Computed values

1. NbWSe4, 2D form: GFN1-xTB (tight binding) density of states within about 0.2 eV of the Fermi level 0.689 states/eV per atom